| crystal | space group | system | method | remark | electron affinity (EA) [eV] |
|---|---|---|---|---|---|
| BaSrMgAs<sub>2</sub>(100) | Cmc2<sub>1</sub> | film thickness 6.8 Å | HLE16 | - | 2.9 |
| La2ZnRhO6 | P21/c | (010) surface, 5.7 Å film | HSE06 hybrid DFT | doubtful: this k-mesh is coarse for a metal | 4.4 |
| YScCSe(11-20) | R3m | film thickness 5.4 Å | r2SCAN meta-GGA | - | 2.8 |
| CdSnSCl2 | Cmcm | two-dimensional crystal, layer count 1 | DFT-LDA | - | 3.5 |